DFT results

According to HSE, a near-interface Si vacancy, SiO$_2$ on relaxed (001) Si$_{0.25}$Ge$_{0.75}$ (1.0 Å into the Si0.25Ge0.75 from interface 1, at a site bonded to 1 Ge + 1 O + 2 Si) (remark: one site in one model; one charge is only metastable; the defect moves or rebonds away from this site; includes a wider rearrangement of the stack; its rebonding leaves an atom further out short of a bond; not converged with the cell's size; this method missed its lab check; includes rebonding) has a Franck–Condon (vertical) charge transition level, -3 → -2, above the Si$_{0.25}$Ge$_{0.75}$ valence band edge of 0.78 eV and a mass-weighted structural difference between the equilibrium geometries in charge states -2 and -3 of 25.7 amu^½ Å.
According to HISS, C at the Si position (C$_\text{Si}$) in beta-Si$_3$N$_4$ (net spin 1 μB at charge +1 and 0 μB at charge 0) (remark: from an extrapolated curve; such values missed their lab check) has a Franck–Condon energy E$_{FC}$ in final charge state +1, from the ground-state geometry of initial charge state 0 of 1.55 eV.
According to r²SCAN-D4/SMD//B3LYP-D4 with no outer waters, the reaction [Co(C$_3$H$_4$N$_2$)(H$_2$O)$_5$]³⁺ + C$_3$H$_4$N$_2$ ⇌ [Co(C$_3$H$_4$N$_2$)$_2$(H$_2$O)$_4$]³⁺ + H$_2$O in aqueous solution (ligand, in any protonation state: pyrazole) (remark: the same calculation in ωB97M-V/SMD missed its lab check; the method's mean absolute error on like measurements is 10.1 log units) has a log K for binding at 25 °C of 7.6.
At the r²SCAN level, Sb diffusing by the vacancy mechanism in NbB$_2$ [P6/mmm] (on Nb's site, paired with a vacancy of Nb) shows an antimony Bader net charge in the minimum-energy state of 0.98 e, a μ(Sb) in the lowest-energy state of 0 Bohr magnetons, a relaxation volume in the lowest-energy state of 3.9 Å^3, a closest Sb-B contact in the lowest-energy structure of 2.30 Å and a closest Sb-Nb contact in the lowest-energy structure of 2.94 Å.
According to HSE06 on r²SCAN geometries, an O atom (bonded to 2 In and 1 Ga; 3.36 Å from the defect) at an O vacancy (charge 0; the missing O was bonded to 3 In and 1 Ga; nearest metals In at 1.6 Å, In at 2.0 Å, Ga at 2.4 Å, In at 2.4 Å and In at 3.7 Å) in non-crystalline In-Ga oxide of metal composition In:Ga = 1:1 (remark: such values missed their lab check; a learned potential made the glass) has an electric quadrupole coupling constant C_Q of the O-17 nucleus of 5.18 MHz.
According to transition-state theory on HSE06-D3(BJ)//r²SCAN+rVV10, the reaction O-TaCl4* + H2O → O-TaCl3(OH)* + HCl (co-reactant's ligand exchange; following O-H* + TaCl5 → O-TaCl4* + HCl; the grafted Ta is bonded to one O of the surface; one surface proton has also moved) on amorphous Ta2O5 with 4.7 OH per nm² (1.27 nm² cell) (remark: r2SCAN+rVV10 missed its lab check on barriers; one patch of a glass that a learned potential made; the barrier may be largely the molecule's release from another site; the products lie above the transition state; the reference surface relaxed to a lower form) has a decadic logarithm of the unimolecular rate constant (s⁻¹) for reaction of the adsorbed complex at 400 °C of 5.3.
According to HSE, interstitial Ag (Ag$_\text{i}$) in B$_4$C [Cm] (remark: a lower state may be missing; a charge may not be stable; the guest may have taken a host atom's site; this method missed its lab check on levels) has a ZPL for capture of a valence-band hole (initial charge state -2) of 3.20 eV, a lattice relaxation energy for hole capture by the -2 charge state of 1.17 eV, a luminescence peak if a centre of charge -2 captures a hole radiatively of 2.03 eV and a photoluminescence linewidth at room temperature for recombination of a valence-band hole with the defect in charge state -2 of 0.61 eV.
At the r²SCAN level, Ga at the fcc Al Σ5 (310)[001] symmetric tilt GB (substituting for Al 3.0 Å from the boundary plane, one solute atom per 1.01 nm²) (remark: this method missed its lab check) shows an energy of the segregated solute minus that of the solute on a substitutional site in bulk Al of -0.05 eV.
At the r²SCAN on HSE06 geometries level, a complex of La at the Hf position and interstitial H (La$_\text{Hf}$–H$_\text{i}$) in zircon-type HfSiO$_4$ (charge -1, spin 1/2, about C1 symmetry) (remark: this charge is never the stable one) shows a total spin population on the H atoms of 0.59 electrons, a total spin population on the Hf atoms of 0.02 electrons, a total spin population on the La atoms of 0.00 electrons, a total spin population on the O atoms of 0.40 electrons and a total spin population on the Si atoms of 0.00 electrons.
According to GGA-PBEsol, randomly distributed substitutional Pd on Ir sites in Ir [Fm$\bar{3}$m] (12.0 per 100 lattice sites) has a D$_{calc}$ of 21.4 g/cm3 and a (V − V$_{perfect}$)/V$_{perfect}$ at equal number of lattice sites (uncertainty ≥ 0.5 pp) of 0.3 %.
At the r²SCAN+rVV10 level, the band of the Si-H stretch of SiH bonded to two Ge and Si (one mode per cell) at the reacting site after the step BH3(g) → BH2* + H* (at the two atoms of one dimer (bare Si and bare Si)) on clean Si$_{0.5}$Ge$_{0.5}$(001)-(2×1) surface (2.5 nm² cell) (remark: not checked against measurements; the product may have lower forms) shows an out-of-plane IR intensity per cell of 7.7 km/mol.
According to r²SCAN, interstitial Cl (Cl$_\text{i}$) in ZrSi$_2$ [Cmcm] (most stable site, Cl takes a site of Si and pushes that atom out, Cl next to 2 Zr and 7 Si, host Si displaced off the lattice sites) has a minimum Cl-Zr distance of 2.44 Å, a minimum Cl-Si distance of 2.59 Å and an off-centre distance of chlorine from the closest ideal silicon site (vacated) of 0.61 Å.
According to harmonic transition-state theory on rev-vdW-DF2, the reaction Si3H8* → SiH3SiH2* + SiH3* on Si-terminated IrSi(011) (axes b < a < c) precovered with 5.1 F per nm² (1.57 nm² cell) (remark: this method missed its lab check on clean surfaces' barriers; a bond is so stretched that an adsorbate may be little more than its pieces; the surface itself rearranges; only an estimate, as no saddle converged; further bonds break past the saddle) has a log₁₀(k_−1/s⁻¹), reverse step, per site with θ = 1 for each reacting adsorbate, T = 300 °C of -12.8.
At the r²SCAN ΔSCF level, a Zn atom (with a share of the trapped electrons; neighbours O at 1.99, 2.01 and 2.08 Å; nearest metal In at 2.69 Å; 1.78 Å from the defect) at an O vacancy holding one H (charge -1; as H on metal; the missing O was bonded to 1 In and 2 Zn; nearest metals Zn at 1.8 Å, In at 1.9 Å, Zn at 1.9 Å, In at 3.1 Å and Ga at 3.5 Å) in amorphous In-Ga-Zn oxide (In:Ga:Zn = 3:1:2) (remark: not checked against measurements; a learned potential made the glass; it may ionize in a larger cell; metals trap two of the electrons, and in HSE06 such forms are almost never as stable as charge +1; without the cell's charged background, about 0.2 eV higher per unit of positive charge) shows a Zn 2p chemical shift in binding energy, referenced to the average of all Zn sites in the defect-free film of 0.15 eV.
At the HSE level, a threefold-coordinated Ga with a dangling bond, bonded to two Sb and one O, near the interface of Al$_2$O$_3$ on the Ga-terminated GaSb(001) surface (0.0 Å into the GaSb from interface 1, the upper cation-terminated (001) face of GaSb against Al2O3) (remark: one site in one model; a metastable level; this method failed its lab check on Si and SiC) shows a trap level (+1/0) below E$_C$ of GaSb of 0.11 eV, a +1/0 CTL referenced to the VBM of amorphous Al$_2$O$_3$ of 3.52 eV, a separation between the amorphous Al$_2$O$_3$ conduction-band edge and the +1/0 trap level, E$_C$ − E$_t$ of 1.91 eV and a trap level (0/-1) below E$_C$ of GaSb of 0.27 eV.
At the harmonic transition-state theory on RPBE//rev-vdW-DF2 level, the reaction CH3CH(CH3)CH3* → CH3CH(CH2)CH3* + H* on Al-terminated γ-TiAl(110) precovered with 4.4 Al(CH3) per nm² (1.37 nm² cell) (remark: the reactant is unbound in this method, so this means little) shows a log₁₀ of the forward rate constant k$_f$ (s⁻¹) at 200 °C of -9.9, a log₁₀ of the forward rate constant k$_f$ (s⁻¹) at 300 °C of -6.1 and a log₁₀ of the forward rate constant k$_f$ (s⁻¹) at 400 °C of -3.4.